Calculated properties

When a Sc–Cu defect pair (Sc$_\text{Hf}$–Cu$_\text{i}$) in monoclinic HfO$_2$ (P2$_1$/c) (charge +1, spin 1/2, about C1 symmetry, nucleus: Hf with 7 O at 2.05 to 2.22 Å and 1 Cu at 2.59 Å, 2.59 Å from the atom with the most spin) is calculated with HSE06, the local spin population from Voronoi analysis is -0.005 electrons and the d-orbital spin population in the atom's PAW sphere is -0.004 electrons.
We ran PW6B95-D3(BJ)//ωB97X-D3(BJ) on an intermediate of the gas-phase oxidative addition Ru(CH3)Cp(CO) + CH4 → RuH(CH3)2Cp(CO) (singlet, with both the old and the new bonds) (remark: not checked against measurements) and found that its H − H(separated reactants) at 298 K is -17.1 kJ/mol.
We ran HSE06 on a N–H defect pair (N$_\text{O}$–H$_\text{i}$) in bixbyite O$_3$Y$_2$ (charge -1, spin 1/2, about C1 symmetry, nucleus: H with 1 N at 1.03 Å and 3 Y at 2.37 to 2.53 Å, part of the defect, 2.53 Å from the atom with the most spin) (remark: this charge is never the stable one) and found that its ¹H Fermi contact coupling is -0.39 MHz, its axial component b of the ¹H hyperfine tensor (with A∥ = a + 2b) is 0.90 MHz and its local spin population from Voronoi analysis is 0.002 electrons.
We ran HSE06 on an O vacancy with added Cl near the interface of amorphous HfO2 on amorphous SiO2 (5.5 Å into the amorphous HfO2 from interface 1) (remark: one site in one model) and found that its total spin magnetisation in charge state +3 is 0.00 μB, its distance from the Cl atom to its nearest bonded neighbor, O, in the +3 charge state is 1.658 Å and its intrinsic atomic orbital charge, Cl atom, q = +3 is 0.41 e.
We ran optB88-vdW//rev-vdW-DF2 on HCOOH on Ru(0001) with 0.6 p-cymene nm⁻² preadsorbed (1.59 nm² cell, cymene: p-cymene) (remark: the same calculation in rev-vdW-DF2 missed its lab check on clean surfaces) and found that its energy of adsorption (negative = exothermic) is -0.83 eV.
We ran LC-ωPBE-D3(BJ)/SMD//B3LYP-D4 on Ge–Ge scission by F⁻ in aqueous media (germanium modeled as the Ge(GeH$_3$)(OH)$_2$–GeH$_3$ cluster) (etchant at 1 mol/L, no additional explicit waters, associative path) (remark: this method missed its lab check; the change with temperature is unreliable; with so few waters the barrier may be far off; ωB97M-V's barriers for Ge and SiGe are far above those from measured etch rates) and found that its log10 of the Eyring rate constant per bond (s⁻¹) at 80 °C and 1 M etchant is 1.1.
When a Zn atom (bonded to 4 O at 1.90 to 2.19 Å) in a-InZnO (In:Zn = 2:1) (quenched sample no. 3, free of defects) is calculated with LAK on r2SCAN geometries (remark: such values missed their lab check; a learned potential made the glass), the ⁶⁷Zn quadrupolar coupling constant C_Q is 29.6 MHz.
We ran r2SCAN on Si on La's site next to a vacancy of La in hexagonal La2O3 (P-3m1) (charge -2, C1 but nearly Cs symmetry, local vibrational mode: the 3rd highest of 5) and found that its mode kinetic energy fraction on the defect Si is 0.45, its mode kinetic energy fraction on O at 1.67 Å from the defect Si atom (higher value of 2 such neighbors) is 0.31, its mode kinetic energy fraction on O at 1.67 Å from the defect Si atom (lower value of 2 such neighbors) is 0.18, its fractional contribution to the kinetic energy of the mode from one oxygen atom located 1.65 Å from the defect silicon is 0.03 and its vibration angle of the defect's Si atom with respect to the c-axis is 86 degrees.